First-principles data

compound & system & functional & remark & vertical emission energy for radiative electron capture at charge state +1 [eV] \\
\hline
anatase (titania) & Fe$_{\mathrm{Ti}}$ center, total magnetization (μB): 3 for q = +1, 4 for q = 0 & HSE06 & the same atoms are lower as another defect; such energies were too low in their lab check & 1.67 \\